TaW₂ReSe₈ (space group Pmm2, #25), Cr-for-W substitution (site 1 of 2), 1 in every 4 substituted; PBE (remark: doubtful: it includes the strain energy of another functional's geometry); substitution energy: 0.14 eV